Calculated properties

Calculations on CoAgAl (P3m1, trigonal) with PBE (remark: without LO-TO splitting) yield a highest Γ-point phonon frequency of 303 cm^-1.

With PET-OMat-S+D3(BJ) (machine-learned potential), we obtain for InSbSeTe2 (R3m, rhombohedral) (remark: without LO-TO splitting) a highest Γ-point phonon frequency of 177 cm^-1.

Calculations on FeCoNi (P2/m, monoclinic) with MACE-MPA-0 (machine-learned potential) (remark: without LO-TO splitting) yield a highest Γ-point phonon frequency of 258 cm^-1.

Calculations on Ta2NbC3 (I4/mmm, tetragonal) with PBE (remark: without LO-TO splitting) yield a highest Γ-point phonon frequency of 613 cm^-1.

Calculations on TiMoN2 (P-6m2) with PBEsol (remark: without LO-TO splitting) yield a highest Γ-point phonon frequency of 626 cm^-1.

With rVV10, we obtain for MoSeTe (Pmn21, orthorhombic) (remark: without LO-TO splitting) a highest Γ-point phonon frequency of 295 cm^-1.

With SevenNet-l3i5 (machine-learned potential), we obtain for MnReGe2 (P21, monoclinic) (remark: without LO-TO splitting) a highest Γ-point phonon frequency of 301 cm^-1.

Calculations on Fe3CoNi2 (Pmmm) with MEAM (force field) (remark: doubtful: it relaxed to a cell whose proportions differ from the given one's by over 8%; without LO-TO splitting) yield a highest Γ-point phonon frequency of 272 cm^-1.

With MACE-MPA-0 (machine-learned potential), we obtain for WTiO4 (P2/c, monoclinic) (remark: doubtful: it relaxed to a cell whose proportions differ from the given one's by over 8%; without LO-TO splitting) a highest Γ-point phonon frequency of 673 cm^-1.

With LDA, we obtain for TiSnS4 (Imma, orthorhombic) (remark: without LO-TO splitting) a highest Γ-point phonon frequency of 368 cm^-1.

With PBE, we obtain for PdPtS2 (P2/m, monoclinic) (remark: without LO-TO splitting) a highest Γ-point phonon frequency of 431 cm^-1.

With SevenNet-0 (machine-learned potential), we obtain for Sn2Ge3Se2Te3 (Cm) (remark: without LO-TO splitting) a highest Γ-point phonon frequency of 168 cm^-1.

With PBEsol, we obtain for ScCu2N2I (P-6m2) (remark: without LO-TO splitting) a highest Γ-point phonon frequency of 431 cm^-1.

Calculations on FeCo4 (I4/mmm, tetragonal) with EAM (force field) (remark: without LO-TO splitting) yield a highest Γ-point phonon frequency of 293 cm^-1.